crystal, symmetry, case, theory, computed bandgap energy [eV]
Zn0.75Mg0.25Se, P63mc, random solid solution, HSE, 2.75
CoSb2S2O4F12, P-1, -, r2SCAN+U+rVV10, 3.41